Task: estimate the DFT (r2SCAN) result for Y2IrAs [Amm2].
Answer: occupation n_4p per As atom 3.9 and occupied As 4p band centre relative to EF -3.05 eV

Task: estimate the r2SCAN+rVV10 result for trigonal ZrMo2O8 (zirconium molybdate) [P-3m1].
Answer: occupation n_4d per Zr atom 1.6, zirconium 4d band centre (filled states only, valence band top at zero) -3.04 eV, occupation n_4d per Mo atom 3.4, molybdenum 4d band centre (filled states only, valence band top at zero) -3.52 eV, occupation n_2p per O atom 4.7 and oxygen 2p band centre (filled states only, valence band top at zero) -1.83 eV

Task: estimate the DFT (r2SCAN) result for Au4Ga [Cmmm].
Answer: occupation n_5d per Au atom 9.7, occupied Au 5d band centre relative to EF -4.69 eV, occupation n_4s per Ga atom 1.4, occupied Ga 4s band centre relative to EF -7.12 eV, occupation n_4p per Ga atom 2.4 and occupied Ga 4p band centre relative to EF -4.27 eV

Task: estimate the DFT (r2SCAN) result for La8Ge5S [I-4].
Answer: occupation n_5d per La atom 2.0, occupied La 5d band centre relative to EF -2.08 eV, occupation n_4f per La atom 0.2, occupied La 4f band centre relative to EF -1.44 eV, occupation n_4s per Ge atom 1.4 and occupied Ge 4s band centre relative to EF -7.82 eV

Q: What does DFT (r2SCAN) give for monoclinic BaCO3 [P21/m]?
A: The occupation n_5p per Ba atom is 6.0, the barium 5p band centre (filled states only, valence band top at zero) is -10.66 eV, the occupation n_2p per C atom is 1.4, the carbon 2p band centre (filled states only, valence band top at zero) is -5.72 eV, the occupation n_2p per O atom is 4.9 and the oxygen 2p band centre (filled states only, valence band top at zero) is -2.96 eV.

Task: estimate the DFT (r2SCAN) result for orthorhombic CuY4S3 [Cmmm].
Answer: occupation n_4d per Y atom 2.2, occupation n_3d per Cu atom 9.7, occupied Cu 3d band centre relative to EF -3.37 eV, occupation n_3p per S atom 4.7 and occupied S 3p band centre relative to EF -5.07 eV

Task: estimate the DFT (r2SCAN) result for orthorhombic AlZn2PdRh2Zr3 [Amm2].
Answer: occupation n_3d per Zn atom 9.9, occupied Zn 3d band centre relative to EF -7.25 eV, occupation n_3p per Al atom 2.3 and occupied Al 3p band centre relative to EF -3.01 eV

Q: What does DFT (r2SCAN) give for Sc5ZrAl2 [Pbam]?
A: The occupation n_3d per Sc atom is 1.8, the occupied Sc 3d band centre relative to EF is -1.20 eV, the occupation n_4d per Zr atom is 3.3, the occupied Zr 4d band centre relative to EF is -1.25 eV, the occupation n_3p per Al atom is 2.7 and the occupied Al 3p band centre relative to EF is -1.98 eV.